Calculated properties

Q: What does r2SCAN+rVV10 give for a surface Al atom (bonded to 6 Al, and to Cl of the adsorbate; 0.3 Å above the adsorbate-free surface's top heavy atom) beside the adsorbed product of the step HfCl4 → HfCl3* + Cl* on bare (111)-oriented aluminum surface (surface coverage 0.91 nm⁻²) (remark: the product may have lower forms)?
A: The shortest bond length Al-Al is 2.85 Å, the longest bond length Al-Al is 2.86 Å and the bond length Al-Cl (to the adsorbate) is 2.18 Å.